{"compound": "SrAlSb", "space_group": "Pnma, orthorhombic", "method": "r²SCAN+rVV10", "interband ε2 (3 eV)": 15, "interband ε2 (5 eV)": 6.2}
{"compound": "La2Sb2TeS", "space_group": "P4mm, tetragonal", "method": "r²SCAN+rVV10", "wavelength (dip in reflectance) [nm]": 580, "reflectance (dip in reflectance) [%]": 27}
{"compound": "Ba3Mg4Pd4", "space_group": "Immm", "method": "DFT-r2SCAN", "interband ε2 (0.5 eV)": 47, "interband ε2 (0.75 eV)": 40, "interband ε2 (1 eV)": 28, "interband ε2 (1.25 eV)": 23, "interband ε2 (1.5 eV)": 20, "interband ε2 (2 eV)": 12}
{"compound": "Cs2TiBr2F4", "space_group": "I4/mmm, tetragonal", "method": "r²SCAN+rVV10", "mean electron mass [electron masses]": 17.00}
{"compound": "Hf2Fe5GeB2", "space_group": "P4/mbm", "method": "DFT-r2SCAN", "net moment [μB per atom]": 0.25}
{"compound": "Mn3Sb2", "space_group": "R-3m, rhombohedral", "method": "DFT-r2SCAN", "plasma frequency [eV]": 2.12, "rms Fermi velocity [×10⁵ m/s]": 2.72, "resistivity times mean free path [×10⁻¹⁶ Ω m²]": 32.2, "lowest plasma frequency [eV]": 1.62, "highest plasma frequency [eV]": 2.33, "resistivity times mean free path along best axis [×10⁻¹⁶ Ω m²]": 27.0}
{"compound": "Zr4GaC2Sb", "space_group": "P-6m2, hexagonal", "method": "DFT-r2SCAN", "wavelength (dip in reflectance) [nm]": 430, "reflectance (dip in reflectance) [%]": 39}
{"compound": "ScMg4Cu5", "space_group": "P4/mmm, tetragonal", "method": "DFT-r2SCAN", "absorption of a small sphere in water (400 to 700 nm) [μm²/μm³]": 21, "absorption of a small sphere in water (700 to 1350 nm) [μm²/μm³]": 3.2}
{"compound": "CuMgCoO4", "space_group": "Imma", "method": "r²SCAN+U", "elastic constant (C44) [GPa]": 102, "elastic constant (C55) [GPa]": 105, "elastic constant (C66) [GPa]": 43.9}
{"compound": "Fe5Si", "space_group": "Cmmm, orthorhombic", "method": "DFT-r2SCAN", "field gradient Vzz (Si) [×10²¹ V/m²]": 1.37, "field gradient's asymmetry (Si)": 0.11}
{"compound": "CrFe2Rh2", "space_group": "C2/c, monoclinic", "method": "DFT-r2SCAN", "site moments (Cr) [μB]": -2.97, "site moments (Fe) [μB]": 3.11, "site moments (Rh) [μB]": 0.51}
{"compound": "Ca3MgCu", "space_group": "P2_1/m, monoclinic", "method": "DFT-r2SCAN", "energy of formation [eV per atom]": -0.03}